{"compound": "VOF3", "space_group": "I4_1/a", "system": "temperature: 300", "method": "r2SCAN", "largest eigenvalue of κ_lat (r2SCAN, phonon BTE, T = 300 K) [W m⁻¹ K⁻¹]": 1.12, "mean κ_lat at 300 K with no phonon–isotope scattering (r2SCAN phonon BTE) [W m⁻¹ K⁻¹]": 0.95, "τ_4ph⁻¹/τ_tot⁻¹ for heat-carrying modes (r2SCAN-BTE, T = 300 K) [%]": 25.0, "phonon mean-free-path at a normalised accumulated thermal conductivity of 0.5 at 300 K (Peierls–Boltzmann equation, r²SCAN) [nm]": 8.2, "κph,a (300 K, r2SCAN BTE) [W m⁻¹ K⁻¹]": 1.12, "b-axis κl at T = 300 K obtained by solving the BTE with the r²SCAN functional [W m⁻¹ K⁻¹]": 1.12}
{"compound": "Ge2SiO6", "space_group": "P42/mnm", "system": "temperature: 300, grain: 20", "method": "r2SCAN", "largest eigenvalue of κ_lat (r2SCAN, phonon BTE, T = 300 K) [W m⁻¹ K⁻¹]": 42.39, "mean κ_lat at 300 K with no phonon–isotope scattering (r2SCAN phonon BTE) [W m⁻¹ K⁻¹]": 38.16, "τ_4ph⁻¹/τ_tot⁻¹ for heat-carrying modes (r2SCAN-BTE, T = 300 K) [%]": 1.8, "phonon mean-free-path at a normalised accumulated thermal conductivity of 0.5 at 300 K (Peierls–Boltzmann equation, r²SCAN) [nm]": 89.8, "κph,a (300 K, r2SCAN BTE) [W m⁻¹ K⁻¹]": 33.47, "b-axis κl at T = 300 K obtained by solving the BTE with the r²SCAN functional [W m⁻¹ K⁻¹]": 33.47}
{"compound": "MgPtO3", "space_group": "R3c", "system": "temperature: 300", "method": "r2SCAN", "largest eigenvalue of κ_lat (r2SCAN, phonon BTE, T = 300 K) [W m⁻¹ K⁻¹]": 45.52, "mean κ_lat at 300 K with no phonon–isotope scattering (r2SCAN phonon BTE) [W m⁻¹ K⁻¹]": 40.28, "τ_4ph⁻¹/τ_tot⁻¹ for heat-carrying modes (r2SCAN-BTE, T = 300 K) [%]": 2.6, "phonon mean-free-path at a normalised accumulated thermal conductivity of 0.5 at 300 K (Peierls–Boltzmann equation, r²SCAN) [nm]": 131.1, "κph,a (300 K, r2SCAN BTE) [W m⁻¹ K⁻¹]": 36.69, "b-axis κl at T = 300 K obtained by solving the BTE with the r²SCAN functional [W m⁻¹ K⁻¹]": 36.69}
{"compound": "Ca2LaTaO6", "space_group": "P21", "system": "temperature: 300", "method": "r2SCAN", "largest eigenvalue of κ_lat (r2SCAN, phonon BTE, T = 300 K) [W m⁻¹ K⁻¹]": 2.05, "mean κ_lat at 300 K with no phonon–isotope scattering (r2SCAN phonon BTE) [W m⁻¹ K⁻¹]": 2.01, "τ_4ph⁻¹/τ_tot⁻¹ for heat-carrying modes (r2SCAN-BTE, T = 300 K) [%]": 19.0, "phonon mean-free-path at a normalised accumulated thermal conductivity of 0.5 at 300 K (Peierls–Boltzmann equation, r²SCAN) [nm]": 27.3, "κph,a (300 K, r2SCAN BTE) [W m⁻¹ K⁻¹]": 2.04, "b-axis κl at T = 300 K obtained by solving the BTE with the r²SCAN functional [W m⁻¹ K⁻¹]": 1.99}
{"compound": "wolframite-type GaTaO4", "method": "r2SCAN", "largest eigenvalue of κ_lat (r2SCAN, phonon BTE, T = 300 K) [W m⁻¹ K⁻¹]": 11.62}
{"compound": "CuTa3O8", "space_group": "P21/c", "system": "temperature: 300", "method": "r2SCAN", "largest eigenvalue of κ_lat (r2SCAN, phonon BTE, T = 300 K) [W m⁻¹ K⁻¹]": 5.71, "mean κ_lat at 300 K with no phonon–isotope scattering (r2SCAN phonon BTE) [W m⁻¹ K⁻¹]": 4.70, "τ_4ph⁻¹/τ_tot⁻¹ for heat-carrying modes (r2SCAN-BTE, T = 300 K) [%]": 9.6, "phonon mean-free-path at a normalised accumulated thermal conductivity of 0.5 at 300 K (Peierls–Boltzmann equation, r²SCAN) [nm]": 15.7, "κph,a (300 K, r2SCAN BTE) [W m⁻¹ K⁻¹]": 2.96, "b-axis κl at T = 300 K obtained by solving the BTE with the r²SCAN functional [W m⁻¹ K⁻¹]": 5.42}
{"compound": "wurtzite-derived ZnSiN2", "system": "temperature: 300", "method": "r2SCAN", "largest eigenvalue of κ_lat (r2SCAN, phonon BTE, T = 300 K) [W m⁻¹ K⁻¹]": 59.75, "mean κ_lat at 300 K with no phonon–isotope scattering (r2SCAN phonon BTE) [W m⁻¹ K⁻¹]": 57.41, "τ_4ph⁻¹/τ_tot⁻¹ for heat-carrying modes (r2SCAN-BTE, T = 300 K) [%]": 3.8, "phonon mean-free-path at a normalised accumulated thermal conductivity of 0.5 at 300 K (Peierls–Boltzmann equation, r²SCAN) [nm]": 755.1, "κph,a (300 K, r2SCAN BTE) [W m⁻¹ K⁻¹]": 51.23, "b-axis κl at T = 300 K obtained by solving the BTE with the r²SCAN functional [W m⁻¹ K⁻¹]": 55.53}
{"compound": "PbSn2GeTe4", "space_group": "Pm", "method": "r2SCAN+rVV10", "largest eigenvalue of κ_lat (r2SCAN, phonon BTE, T = 300 K) [W m⁻¹ K⁻¹]": 1.56}